First-principles data

| Formula | Space group | Case | Method | Remark | Result |
|---|---|---|---|---|---|
| alpha-aluminium oxide | R-3c | gallium-on-aluminum substitution adjacent to a lanthanum-on-aluminum substitution (GaAl–LaAl), charge -1, spin 1/2, about C1 symmetry, nucleus: La with 10 O at 2.13 to 3.04 Å, part of the defect, 3.31 Å from the atom with the most spin | DD-PBE0 on HSE06 geometries | this charge is never the stable one; the isotropic part lacks core polarization | isotropic part of the ¹³⁹La hyperfine tensor 10.1 MHz; lanthanum-139 axial hyperfine parameter b (with A∥ = a + 2b) 0.62 MHz |
| rhombohedral dibismuth tritelluride | - | yttrium-on-bismuth substitution (YBi), atoms exchanged with reservoirs of the pure elements | rev-vdW-DF2 with HSE06 band edges | not checked against measurements | defect formation energy at mid-gap -2.80 eV; most stable charge state with the Fermi level at midgap 0.00 e |
| glassy ZrO2 | - | reaction Zr-O + H2S → Zr-SH + H-O of one molecule with one Zr-O bond, in the product, at one 1.96 Å Zr–O bond picked for a low product, with the attacked Zr bonded to 6 O, and the leaving O to 2 Zr at 146° to the bond | r2SCAN+rVV10 | a learned potential made the glass; other bonds change too | Bader atomic charge Q of the attacked zirconium centre 2.60 e; QTAIM charge of the leaving O atom -1.36 e; net atomic charge of the molecule's S from Bader analysis -0.61 e; Bader charge of the transferred hydrogen 0.64 e |
| fluorinated (-111) surface of monoclinic HfO2 with 18.3 F atoms per nm² | - | reaction HfCl2* + F* + SiCl4(g) → HfCl3* + SiFCl3(g) at a top Hf atom (originally bonded to 6 F; already out on the surface, 6.3 Å from its lattice site), reconstructed surface, 1.31 nm² cell | ωB97M-V//r2SCAN+rVV10 | not checked against measurements; the surface has many rebuilt forms, and lower ones may exist; the surface is metastable, as it has a lower form | energy change on ligand uptake -0.28 eV |
| breaking of the Si-N bond of Si(OSiH3)(NH2)2-NHSiH3 by a pair of HF in water (silicon oxynitride cluster model) | - | associative mechanism, 3 additional explicit waters, preformed etchant complex at 1 mol/L | ωB97M-V/SMD//B3LYP-D4 | this method missed its lab check; the change with temperature is unreliable; probably overstates the barrier, as another protonated group would leave first; another path, with a much lower barrier, may be taken instead; ωB97M-V's Si-N barriers are far below those from measured etch rates | Gibbs free energy barrier at 80 °C (largest rise from the reactants or any preceding minimum) 27.1 kJ mol⁻¹; log10(k_Eyring/s⁻¹) per bond at 80 °C with 1 mol/L pre-associated etchant 8.9 |
| reaction IrCl(CO)3* → IrCl(CO)2* + CO* on Si-terminated IrSi(011) (axes b < a < c) precovered with 7.6 I per nm² | - | A = 1.57 nm² | r2SCAN+rVV10//rev-vdW-DF2 | the same calculation in rev-vdW-DF2 missed its lab check on clean surfaces' barriers; no saddle was found on the path | E_max(proposed path) − E(adsorbed reactant) 0.77 eV; apparent barrier along the proposed path, referenced to the gas-phase reactant 0.06 eV |
| amorphous In-Ga-Zn oxide (In:Ga:Zn = 2:1:2) | - | In atom (neighbours O at 2.04, 2.07, 2.12, 2.28 and 2.45 Å; nearest metal In at 3.19 Å; 2.77 Å from the defect) at interstitial H (charge +1; as a hydroxyl; nearest metals Zn at 2.5 Å, Zn at 2.6 Å, In at 2.8 Å, In at 2.8 Å and In at 3.2 Å) | r²SCAN | not checked against measurements; a learned potential made the glass; includes a lasting rearrangement of the glass; without the cell's charged background, about 0.2 eV higher per unit of positive charge; with the core hole its sign may differ | initial-state contribution to the In 1s binding energy shift from the average over In atoms in the defect-free film 0.69 eV; In 1s binding energy shift in the initial-state approximation, relative to the same atom without the defect 0.58 eV |
| gallium monophosphide | - | potassium at an interstitial site (K_i) | r²SCAN | - | Bader charge on K for defect charge state q = +1 0.59 e |
| aniline adsorbed on bare tetragonal SrTiO3(001), TiO2-ended | - | molecular adsorption, coverage 0.83 nm⁻² | rev-vdW-DF2//r2SCAN+rVV10 | the real surface's reconstruction is left out | adsorption energy (negative if bound) -1.32 eV |
| a-InGaZnO (In:Ga:Zn = 10:1:1) | - | O atom (bonded to 3 In; 4.00 Å from the defect) at an O vacancy with one H 3.3 Å away (charge -1; as H on metal; the missing O was bonded to 2 Ga and 1 Zn; the metals nearest to the vacant site are Ga at 1.6 Å, In at 2.0 Å, Ga at 2.2 Å, Zn at 3.3 Å and In at 3.7 Å) | r²SCAN | not checked against measurements; a learned potential made the glass; it may ionize in a larger cell; metals trap two of the electrons, and in HSE06 such forms are almost never as stable as charge +1; includes a lasting rearrangement of the glass; without the cell's charged background, about 0.2 eV higher per unit of positive charge; with the core hole its sign may differ | initial-state contribution to the O 1s binding energy shift from the average over O atoms in the defect-free film -0.25 eV; O 1s binding energy shift in the initial-state approximation, relative to the same atom without the defect 0.02 eV |
| the reaction Al(CH3)2Cl* → Al(CH3)Cl* + CH3* on Al-terminated Al3Ta(110) precovered with 17.9 Ta per nm² | - | 1.4 nm² cell | harmonic transition-state theory on rev-vdW-DF2 | this method missed its lab check on clean surfaces' barriers; a bond is so stretched that an adsorbate may be little more than its pieces; an adsorbed state may be short-lived; it may split as it lands; no saddle, as the path falls straight to the products; may be too fast, as any rise to the separated fragments isn't counted; further bonds break past the saddle | log10(k1/s⁻¹), forward step, T = 200 °C 12.5; log10(k1/s⁻¹), forward step, T = 300 °C 12.5; log10(k1/s⁻¹), forward step, T = 400 °C 12.5 |
| pristine Co(0001) | - | adsorbed product of the step H2 → H* + H* (H2 dissociates at a bond to H), 1.19 nm⁻² coverage | r2SCAN on r2SCAN+rVV10 geometries | the product may have lower forms | adsorbate-modified work function 4.99 eV |